DFT results

| Compound | Symmetry | Method | Result |
|---|---|---|---|
| Mg2ZnCdTe4 | Pm, No. 6 | DFT-r2SCAN | calculated density 4.660 g/cc; nearest-neighbor distance averaged over all atoms 2.732 Å; lattice constant a 7.420 Å; lattice parameter b 4.511 Å; c-axis length 7.845 Å; β (conventional cell) 90.08 deg |
| ordered Ta5Mo0.5W0.5 | P-1, No. 2 | DFT-PBEsol | calculated density 16.76 g/cc; nearest-neighbor distance averaged over all atoms 2.778 Å; lattice constant a 5.412 Å; lattice parameter b 6.459 Å; c-axis length 7.121 Å; average distance from Mo to its 8 nearest neighbors 2.775 Å |
| MgCd4Te5 | I-4 | DFT-PBEsol | calculated density 5.431 g/cc; nearest-neighbor distance averaged over all atoms 2.798 Å; lattice constant a 10.24 Å; c-axis length 6.479 Å; average distance from Cd to its 4 nearest neighbors 2.810 Å |
| BeHgGeTe4 | I-4, No. 82 | DFT-HSE06 | calculated density 6.186 g/cc; nearest-neighbor distance averaged over all atoms 2.534 Å; lattice constant a 6.093 Å; c-axis length 11.46 Å; average Te-site bond length (3 nearest neighbors) 2.634 Å |
| CuPSe | Pmn21 | DFT-r2SCAN | calculated density 5.428 g/cc; nearest-neighbor distance averaged over all atoms 2.257 Å; lattice constant a 3.599 Å; lattice parameter b 5.032 Å; c-axis length 5.860 Å; average Cu-site bond length (6 nearest neighbors) 2.497 Å |
| CoRu3Sn8 | P422, No. 89 | DFT-r2SCAN | calculated density 9.444 g/cc; nearest-neighbor distance averaged over all atoms 2.762 Å; lattice constant a 6.384 Å; c-axis length 5.660 Å; average Ru-site bond length (10 nearest neighbors) 2.791 Å |
| Y2Co2SiGe | Imma, No. 74 | DFT-r2SCAN | calculated density 6.181 g/cc; nearest-neighbor distance averaged over all atoms 2.529 Å; lattice constant a 5.579 Å; lattice parameter b 5.584 Å; c-axis length 13.67 Å; average distance from Si to its 4 nearest neighbors 2.324 Å |
| LiKSTe4 | I-4 | DFT-r2SCAN | calculated density 3.802 g/cc; nearest-neighbor distance averaged over all atoms 2.685 Å; lattice constant a 8.167 Å; c-axis length 7.707 Å; d_avg (Te site to first-shell neighbours) 2.532 Å |